Simulation summary

- Mn$_{2}$CoGe (manganese cobalt germanide) [F-43m], $\mathrm{Ru_{Co}}$ center, sublattice concentration 1/8: PBEsol+DMFT maximum long-time d-shell magnetic moment in the paramagnetic phase 3.339 Bohr magnetons, largest equal-time local magnetic moment of any d shell 3.539 Bohr magnetons
- Rb2SrSnTe4 [I-42m]: EV93 calculated minimum direct band gap 1.606 eV
- Ba-Rh-In compound BaRh$_{2}$In$_{5}$ [Immm]: PET-OMAD-S (machine-learned potential) lowest ω$_{opt}$(Γ) (< 0 if imaginary) 34.07 1/cm
- SrSiO$_{3}$ [Pna2$_{1}$], (010) slab, 22.5 Å slab: MACE-MPA-0 (machine-learned potential) surface energy per unit area 0.66 J m-2
- Sn$_{2}$GeSi$_{2}$ [C2/m], (001) slab, 11.5 Å slab, dangling bonds saturated with H: DFT (PBEsol) calculated E$_{gap}$ 0.36 eV
- Y$_{2}$ScN$_{3}$ (yttrium scandium nitride) [Immm], (010) slab, 7.1 Å slab: MS-PBEl electron affinity 2.56 eV
- Sr-Ca-Zn compound SrCa$_{3}$Zn$_{2}$ [P4mm], (110) slab, 10.5 Å slab: DFT (PBEsol) surface energy per unit area 0.59 J m-2
- Zr$_{4}$Ta$_{4}$Se$_{15}$S [P3m1]: r2SCAN+D3(BJ) density of states within about 0.4 eV of the Fermi energy 0.355 states/eV per atom
- Yb$_{3}$Si$_{5}$ (ytterbium silicide) [P31m], $\mathrm{Sn_{Si}}$ center (3-fold site), sublattice concentration 1/15: HSE06 hybrid DFT (remark: doubtful: it includes the strain energy of another functional's geometry) substitution energy E$_{sub}$ 0.16 eV
- delafossite CuScO$_{2}$ [R-3m]: optPBE-vdW elastic stiffness constant C$_{44}$ 19.31 GPa, Voigt-Reuss-Hill Poisson ratio ν$_{VRH}$ 0.349, polycrystalline longitudinal sound velocity 6.642 km s⁻¹, speed of sound (shear waves, polycrystal) 3.202 km s⁻¹, Θ$_{D}$ (elastic) 454.0 K
- TiMn2S6, sheet: DFT-LDA workfunction 5.83 eV
- Au-Al compound Au$_{4}$Al$_{3}$ [I4/mmm], (110) slab, 12.2 Å slab: r2SCAN meta-GGA surface energy per unit area 0.69 J m-2
- Cs$_{2}$ZnCl$_{2}$F$_{3}$ [Cmmm]: SevenNet-l3i5 (machine-learned potential) compression modulus 21 GPa
- CaAgAuGeS$_{4}$ [C2]: DFT (PBEsol) (remark: doubtful: the cell and its end members may not have kept one structure) enthalpy of mixing ΔH$_{mix}$ from the I222 end members CaAg$_{2}$GeS$_{4}$ and CaAu$_{2}$GeS$_{4}$ 5.217 meV/atom
- ZrMo$_{3}$Hf$_{2}$Ta$_{2}$C$_{4}$N$_{4}$ [C2/m]: PET-MAD-S 1.6 (machine-learned potential) formation energy per atom -0.86 eV atom⁻¹
- Nb4NiAs [P4/mcc], Ta substituting for Nb, 1 in 16: rMS-RPBEl density of states within about 0.4 eV of the Fermi energy 0.836 states/eV per atom
- Pt-Pd-Al compound Pt$_{2}$Pd$_{5}$Al [Pbam], neutral $\mathrm{Pd_{Al}}$ center, periodic cell with 32 atoms: r2SCAN meta-GGA density of states within about 0.4 eV of the Fermi energy 1.104 states/eV per atom
- Ba-Au compound Ba$_{2}$Au [I4/mmm], neutral $\mathrm{V_{Ba}}$ center, periodic cell with 27 atoms: HSE06 hybrid DFT density of states within about 0.4 eV of the Fermi energy 0.825 states/eV per atom
- LaCrP2O8 [P-3], Si substituting for P, 1 in 6: DFT (PBEsol) substitution energy E$_{sub}$ 0.10 eV
- Ir-Rh-Ni compound Ir$_{2}$Rh$_{3}$Ni$_{2}$ [P-1]: HISS V/N 12.7 A^3/atom
- Cu-In compound CuIn$_{4}$ [P4/nbm], (001) slab, 17.3 Å slab: HSE06 hybrid DFT density of states within about 0.2 eV of the Fermi energy 0.396 states/eV per atom
- NaLuPd$_{6}$O$_{8}$ (sodium lutetium palladium oxide) [Pm-3], neutral $\mathrm{V_{Pd}}$ center, 32-site supercell, all Δμ = 0 relative to the elemental phases: DFT (PBEsol) formation enthalpy 1.18 eV
- LiAgAl$_{2}$Se$_{4}$ (lithium silver aluminum selenide) [I-4], $\mathrm{Pb_{Al}}$ center (site 2 of 2), sublattice concentration 1/8: HSE06 hybrid DFT (remark: doubtful: a missing or small moment may come from starting with too little spin, or none) calculated largest E$_{g}$ near the Fermi energy 1.719 eV, calculated electronic gap between occupied and empty levels 0.000 eV
- Ti$_{3}$C (titanium carbide) [Immm], (010) slab, 12.5 Å slab: HISS (remark: doubtful: it includes the strain energy of another functional's geometry) surface energy per unit area 1.99 J m-2
- Cd$_{3}$HgO$_{4}$ (cadmium mercury oxide) [Pmmm]: r2SCAN+D3(BJ) mean separation ⟨d⟩ between cadmium and its 2 closest neighbors 2.351 Å
- Ta-W-Pd compound Ta$_{5}$W$_{4}$Pd [P4/mmm], (101) slab, 12.7 Å slab: r2SCAN+SOC (remark: doubtful: it includes the strain energy of another functional's geometry) surface energy per unit area 3.35 J m-2
- Ni2Au3CuSn6 [P-3m1]: r2SCAN meta-GGA density of states within about 0.4 eV of the Fermi energy 0.378 states/eV per atom
- Ba2SrS3 [Immm], (010) surface, 9.3 Å film: r2SCAN meta-GGA calculated minimum direct band gap 2.671 eV
- hexagonal BaTiO$_{3}$ [P6$_{3}$/mmc], $\mathrm{P_{O}}$ center (site 1 of 2), sublattice concentration 1/18: r2SCAN+D3(BJ)-ATM (remark: doubtful: the moment doesn't fit the electron count, so bands are partly filled on this k-mesh) total magnetization of the cell 0.767 Bohr magnetons, maximum local spin moment 0.393 Bohr magnetons
- InCuFe$_{2}$Se$_{4}$ (indium copper iron selenide) [I-42m]: r2SCAN+rVV10 maximum local spin moment 3.336 Bohr magnetons
- Mg-Y-Ag-Zn compound Mg$_{3}$Y$_{3}$AgZn$_{2}$ [P-62m], (10-10) slab, 19.4 Å slab: OFR2 density of states within about 0.2 eV of the Fermi energy 0.999 states/eV per atom
- La$_{3}$Ni$_{2}$N$_{3}$P$_{2}$ [I4/mmm]: r2SCAN meta-GGA unit cell dimension a 3.803 Å, c lattice constant 21.40 Å, D$_{calc}$ 6.845 g cm⁻³, mean distance to the closest neighbouring atom 2.171 Å, smallest interatomic separation 1.710 Å